Simulation summary

| Crystal | Symmetry | Case | Functional | Remark | Result |
|---|---|---|---|---|---|
| gas-phase reaction Zr(MeCp)2Me(OMe) + H2O → Zr(MeCp)Me(OH)(OMe) + MeCpH | - | - | r²SCAN-D4//PBE0-D3(BJ) | not checked against measurements; the barrier from the reactants' complex may be much higher | enthalpy of activation, ΔH‡, at T = 298 K for a single step, with separated reactants as the zero of enthalpy 63.9 kJ mol⁻¹ |
| zinc-blende GaAs | F-43m | interstitial K | r²SCAN with HSE06 band edges + a hydrogenic model with r²SCAN's band mass | a lower state may be missing; spin-orbit coupling matters here, and is left out | (0/+) donor level above the valence band 1.35 eV; (0/+) donor level below the conduction band 0.01 eV |
| gas-phase dissociation SiMeCl3 → SiCl3 + CH3 | - | - | PBE0-D3(BJ)//ωB97X-D3(BJ) | not checked against measurements | BDE at 0 K 3.86 eV |
| monoclinic ZrO2(-111) hydroxylated to 4.5 bridged OH groups/nm² | - | surface O atom (bonded to 3 Zr, and to Mo of the adsorbate; 1.1 Å below the adsorbate-free surface's top heavy atom) beside the adsorbed product of the step O-H* + MoO2Cl2 → O-MoO2Cl* + HCl, θ = 0.75 nm⁻² | PBEsol ΔSCF on r²SCAN+rVV10 geometries | its lab check passed, but had no case like this; the product may have lower forms | O 1s XPS binding energy referred to the vacuum level of the surface before adsorption and calibrated to a single measured peak 534.85 eV; ΔE_B(O 1s) relative to the substrate line 0.02 eV |
| CH2CH* → C2H2* + H* on Si-terminated TiSi(210) (b < c < a) | - | - | rev-vdW-DF2 | not checked against measurements | Δ_rE for separately adsorbed species 0.01 eV |
| initially bare amorphous InGaZnO4, after adsorbing 6.0 HF per nm² | - | removal of one surface atom as GaF3(g), 1.16 nm² cell | r²SCAN+rVV10 | not checked against measurements; a rebuilt layer, which a real surface needn't reach; an upper bound; one patch of a glass that a learned potential made | ΔE_rem (minimum over sites found, any ligands supplied by the surface) 4.76 eV |
| isolated neutral Rb–Nb diatomic system | - | sign convention: + for a positive Nb end, state: lowest found | scalar-relativistic r²SCAN | - | dipole moment at R = 1.3 Å 0.06 D; dipole moment at R = 1.4 Å -0.09 D; dipole moment at R = 1.5 Å -0.41 D; dipole moment at R = 1.6 Å -0.83 D; dipole moment at R = 1.8 Å -1.84 D; dipole moment at R = 2 Å -2.93 D |
| MeOH adsorbed on bare bixbyite In2O3(111) | - | coverage 0.56 per nm², intact | r²SCAN+rVV10 | - | energy cost of deforming the surface to its adsorbed geometry 0.07 eV; ΔE_def of the adsorbate 0.05 eV; interaction energy (E_int) of the distorted fragments, adsorbate and surface -1.24 eV; E_c^nl contribution to E_ads -0.18 eV; ΔZPE of adsorption 0.06 eV; largest harmonic wavenumber of the adsorbed species 3155 cm^-1 |
| adsorbed Cl on the F-saturated Si(111) surface, one F per surface Si atom | - | θ = 0.87 nm⁻² | rev-vdW-DF2//r²SCAN+rVV10 | not checked against measurements; an idealized termination; a bond of the surface opens | energy of adsorption, negative when adsorption is favorable -1.67 eV; adsorption energy per half Cl2 molecule consumed, free Cl2 as reference -0.26 eV |
| unimolecular gas-phase decomposition of Mg(CF3)2 to Mg(CF3) + CF3 | - | - | B2GP-PLYP-D3(BJ)//ωB97X-D3(BJ) | not checked against measurements | BDE at 0 K 2.68 eV |
| baddeleyite-type hafnium oxide | - | point defect Cr_Hf, spin magnetic moments of 2 and 1 μB in charge states +2 and +1, respectively | HSE | the same atoms are lower as another defect; such values missed their lab check | effective phonon energy at charge +2, +2/+1 configuration coordinate 24 meV; ΔE_rel at q = +1, initial geometry q = +2 1.15 eV; dimensionless Huang–Rhys coupling constant S for the defect relaxing in charge state +1 from its charge +2 geometry 37; effective phonon energy at charge +1, +2/+1 configuration coordinate 26 meV; emission linewidth at 0 K for electron capture by the +2 charge state 0.45 eV |
| pristine tungsten (110) substrate | - | surface W atom (bonded to 10 W, and to O of the adsorbate; 0.1 Å above the adsorbate-free surface's top heavy atom; one of 2 alike) beside intact adsorbed Mo(CO)6, θ = 0.88 nm⁻² | r²SCAN ΔSCF on r²SCAN+rVV10 geometries | its lab check passed, but had no case like this; at best metastable, as a reacted form is lower | W 4f7/2 core-level binding energy (CLBE, Fermi-level reference, aligned to one measured peak) 31.36 eV; ΔE_B(W 4f7/2) relative to the substrate line -0.03 eV; W 4f7/2 CLS in the initial-state approximation, relative to the substrate peak 0.14 eV; final-state component of the W 4f7/2 CLS (referenced to the substrate line) -0.17 eV |
| an O vacancy near the interface of amorphous Al2O3 on amorphous InGaZnO4 | - | 3.9 Å into the amorphous InGaZnO4 from interface 2, at a site bonded to 3 Ga + 1 Zn | HISS | one site in one model; a metastable level in HSE06; the glass itself may hold the carrier; an unsure charge correction; the same calculation in HSE06 missed its lab check | E(+1/0) − E_V, with E_V of amorphous InGaZnO4 3.27 eV |
| the reactant complex of the gas-phase reaction CH3CH2SH + Si(OH)(OSiH3)3 → H2O + Si(OSiH3)3(SCH2CH3) | - | singlet; second reactant: a molecular model of a lone silanol; surface modeled: silica | ωB97X-D3(BJ) | - | d(Si–S) for the bond formed by the reaction 3.90 Å; Mayer bond order (MBO) of the Si–S bond created during the reaction 0.00 |
| gaseous ScI2 | - | name: scandium diiodide | B2GP-PLYP-D3(BJ)//ωB97X-D3(BJ) | not checked against measurements | vertical ionization energy 7.22 eV; adiabatic IE 6.87 eV; AEA 1.63 eV |
| individual S atom on a suspended single-layer h-BN membrane with an isolated nitrogen monovacancy | - | the relaxed defect's two sides differ, and one is called the upper | rev-vdW-DF2 on r²SCAN+rVV10 geometries | barely checked against measurements | adsorption energy E_ads at the most favourable site (referenced to the free atom, positive means bound) 5.93 eV; energy relative to an adatom on the pristine sheet (at its deepest site) -4.96 eV |
| gaseous RuI3 | - | name: ruthenium triiodide | ωB97X-D3(BJ) | - | E_ZPE 0.055 eV |
| gas-phase dissociative electron attachment e⁻ + AgCl(PMe3) → Ag(PMe3) + Cl⁻ | - | - | r²SCAN-D4//ωB97X-D3(BJ) | not checked against measurements | thermochemical threshold at 0 K 1.01 eV |
| the reaction chain-C6* → CCCC* + C2* on Al-terminated θ-CuAl2(001) | - | chain-C6: a chain of bare carbon atoms | r²SCAN+rVV10//rev-vdW-DF2 | not checked against measurements | Δ_rE for separately adsorbed species 0.27 eV |
| atomic S adsorbed on hydroxylated anatase TiO2(001), with 4.7 terminal OH per nm² | - | θ = 0.78 nm⁻² | r²SCAN+rVV10 | the real surface's reconstruction is left out | energy cost of deforming the surface to its adsorbed geometry 0.82 eV; interaction energy (E_int) of the distorted fragments, adsorbate and surface -2.37 eV; E_c^nl contribution to E_ads -0.15 eV; ΔZPE of adsorption 0.05 eV; largest harmonic wavenumber of the adsorbed species 844 cm^-1 |
| an extra Cu atom in amorphous HfSiO4 | - | charge -1, Fermi level at mid-gap, mean over cells' lowest sites | r²SCAN | not checked against measurements; a learned potential made the glass | solution energy with respect to elemental bulk Cu 3.11 eV; dissolution energy with respect to a free Cu atom -0.78 eV |
| amorphous ternary oxide containing indium and gallium in a mole ratio of 2 to 1 | - | O atom (bonded to 2 In and 1 Ga; 2.24 Å from the defect) at interstitial H (charge +1; as a hydroxyl; nearest metals In at 2.6 Å, In at 2.6 Å, In at 2.9 Å, In at 3.2 Å and Ga at 3.4 Å) | HSE06 on r²SCAN geometries | such values missed their lab check; a learned potential made the glass | oxygen-17 quadrupolar coupling C_Q 4.54 MHz |
| methylated amorphous SiO2 with 2.8 × 10¹⁴ Si-CH3/cm² and 1.4 × 10¹⁴ OH/cm² (SiOCH model) | - | C6H6 adsorbed, 1.45 nm² surface unit cell | transition-state theory on optB88-vdW//r²SCAN+rVV10 | not checked against measurements; one patch of a glass that a learned potential made; the slab may have a lower form | Arrhenius activation energy E_a,des for desorption of the intact molecule, T = 250 °C 0.64 eV; common logarithm of k_des in s⁻¹ for the molecularly adsorbed species leaving intact at 150 °C 7.4; common logarithm of k_des in s⁻¹ for the molecularly adsorbed species leaving intact at 250 °C 8.9; common logarithm of k_des in s⁻¹ for the molecularly adsorbed species leaving intact at 350 °C 9.8; common logarithm of k_des in s⁻¹ for the molecularly adsorbed species leaving intact at 450 °C 10.5 |
| gaseous FeF2(CO)4 | - | name: tetracarbonyldifluoroiron | binary-encounter-Bethe (BEB) theory on Hartree-Fock orbitals with an ωB97M-V threshold | not checked against measurements; Hartree-Fock's electronic state may differ from DFT's; a ground state's spin is unsure | peak electron-impact total ionization cross section (TICS) 14.5 Å²; peak position of the electron-impact ionization cross section 112 eV |
| aqueous process that converts HF + Sc(OH)2(OScF2(H2O))(H2O) to ScF3(H2O) + Sc(OH)3(H2O) | - | purely implicit solvation in pure water, undissociated molecules at 1 M | DLPNO-CCSD(T)/CBS//B3LYP-D4 plus ωB97M-V/SMD solvation | checked against only a few measurements; the continuum hydrates HF too weakly | free energy of reaction ΔG_r (T = 25 °C) -24.9 kJ mol⁻¹ |
| isolated neutral K–V diatomic system | - | lowest electronic state found, unrestricted calculation | scalar-relativistic r²SCAN | - | net unpaired electron count at an internuclear distance of 0.5 Å 0.00; net unpaired electron count at an internuclear distance of 0.6 Å 0.00; net unpaired electron count at an internuclear distance of 0.7 Å 0.00; net unpaired electron count at an internuclear distance of 0.8 Å 2; net unpaired electron count at an internuclear distance of 0.9 Å 2; net unpaired electron count at an internuclear distance of 1 Å 4 |
| wurtzite Al0.83Sc0.17N with 12.5% Gd on the cation sublattice | - | unstressed, disorder represented by a single Al34Sc8Gd6N48 quasirandom cell | GGA-PBEsol | the same calculation in r2SCAN+rVV10 missed its lab check | square of the thickness-mode electromechanical coupling factor k_t 16.7 % |
| CH3C(C)O adsorbed on Mo(321) | - | - | r²SCAN+rVV10//rev-vdW-DF2 | the same calculation in rev-vdW-DF2 missed its lab check | formation energy referenced to gas-phase CH4, H2O and H2 1.28 eV |
| polar orthorhombic (Pca21) ZrO2 with Ge on 9.38% of the cation sites | - | stress-free, one quasi-random Zr29Ge3O64 cell, single domain, axis 1 the long one and 3 along the polarization as counted from fluorite | HSE | not checked against measurements; the polar phase is strongly distorted | stiffness matrix element C44 69 GPa; stiffness matrix element C55 18 GPa; stiffness matrix element C66 79 GPa |
| halite-type AlN with lutetium replacing 16.7% of the host cations | - | unstressed, disorder represented by a single Al40Lu8N48 quasirandom cell | DFT-LDA | the same calculation in r2SCAN+rVV10 missed its lab check | E − E_wz 210.5 meV per formula unit |
| F⁻ + RuH2F⁺ (rearranged) ion-pair channel of gas-phase RuH2F2 under electron impact | - | - | ωB97M-V//ωB97X-D3(BJ) | not checked against measurements | thermochemical threshold at 0 K 9.73 eV |
| 4H-silicon carbide | - | C_Si-F_C pair, 4H polytype, charge -1, Cs symmetry, local vibrational mode: the only one, mostly of atoms other than the defect's C and F, in a phonon gap | r²SCAN | its lab check passed, but had no case like this | harmonic isotope shift ν(¹³C) − ν(¹²C) for substitution of the defect C atom -1.0 cm^-1 |